Calculated properties

compound & symmetry & case & functional & remark & result \\
\hline
cristobalite-like germanium diselenide & I-42d & Ge-site Zr (ZrGe) & r2SCAN+rVV10 & - & Bader charge of the Zr atom (defect charge 0) 1.95 e; Bader charge of the Zr atom (defect charge -2) 1.95 e \\
hexagonal La2O3 & P-3m1 & Zr on La's site & r2SCAN & - & Bader charge of the Zr atom (defect charge +1) 2.62 e; Bader charge of the Zr atom (defect charge -1) 1.97 e \\
adsorbate-free m-ZrO2(-111) & - & top Zr atom (originally bonded to 6 O) carrying 3 acac (the surface has 3 H on its O atoms), 1.33 nm² cell & r2SCAN+rVV10 & a state may be metastable; crowded by its periodic images & Bader charge of the Zr atom 2.68 e; total Bader charge of the ligands -2.18 e; outward displacement of the Zr atom 1.83 Å; length of the Zr atom's shortest bond to the surface 1.94 Å; number of the Zr atom's remaining bonds to the surface 3 \\
β-ZrF4(-111) surface & - & top Zr atom (originally bonded to 6 F) carrying 4 Cl (the surface has 4 F fewer), 1.80 nm² cell & r2SCAN+rVV10 & a state may be metastable & Bader charge of the Zr atom 2.66 e; total Bader charge of the ligands -2.45 e; outward displacement of the Zr atom 0.24 Å; length of the Zr atom's shortest bond to the surface 2.05 Å; number of the Zr atom's remaining bonds to the surface 3 \\
β-ZrF4(100) with one added ZrF4 unit & - & added Zr atom (originally bonded to 6 F) carrying 4 CH3 (the surface has 4 F fewer), 1.54 nm² cell & r2SCAN+rVV10 & - & Bader charge of the Zr atom 2.28 e; total Bader charge of the ligands -1.98 e; outward displacement of the Zr atom 1.18 Å; length of the Zr atom's shortest bond to the surface 2.19 Å; number of the Zr atom's remaining bonds to the surface 1 \\
h-boron nitride & P6_3/mmc & B-site Zr (ZrB) & r2SCAN+rVV10 & - & Bader charge of the Zr atom (defect charge +1) 2.30 e; Bader charge of the Zr atom (defect charge 0) 2.04 e; Bader charge of the Zr atom (defect charge -1) 1.88 e \\
adsorbate-free m-ZrO2(-111) & - & top Zr atom (originally bonded to 6 O), 1.33 nm² cell & r2SCAN+rVV10 & - & Bader charge of the Zr atom 2.65 e; length of the Zr atom's shortest bond to the surface 1.98 Å \\
zinc-blende silicon carbide & - & C-site Zr (ZrC) & r2SCAN & - & Bader charge of the Zr atom (defect charge +4) 1.48 e; Bader charge of the Zr atom (defect charge +3) 1.41 e; Bader charge of the Zr atom (defect charge +2) 1.29 e; Bader charge of the Zr atom (defect charge +1) 1.12 e; Bader charge of the Zr atom (defect charge 0) 0.94 e \\
zinc-blende InAs & F-43m & Zr on In's site & r2SCAN+rVV10 & - & Bader charge of the Zr atom (defect charge +1) 1.80 e \\